First-principles data

compound	system	theory	remark	⁹¹Zr dipolar hyperfine term T (A∥ = a_iso + 2T) [MHz]
monoclinic ZrO₂	O-site S (S_O), charge +3, spin 1/2, on the O site with 3 Zr at a mean 2.09 Å, about C1 symmetry, nucleus: Zr with 6 O at 2.03 to 2.30 Å and 1 S at 2.98 Å, 2.98 Å from the atom with the most spin	PBEsol on HSE06 geometries	this charge is never the stable one; the isotropic part lacks core polarization	-3.73